DFT results

formula; case; theory; remark; binding energy per atom against isolated adatoms (positive if bound) [eV]; energy to detach one atom as an isolated adatom [eV]; binding energy per atom against free atoms (positive if bound) [eV]; energy to split into adsorbed clusters of 4 and 2 atoms [eV]; energy to split into adsorbed clusters of 3 and 3 atoms [eV]
6-atom antimony cluster supported on β-Si3N4(10-10) bearing 4.5 NH2 and 4.5 NH per square nanometre; lowest-energy isomer identified, without surface reaction; PBEsol; the same calculation in r2SCAN+rVV10 missed its lab check; 2.08; 2.68; 2.64; 0.99; 1.63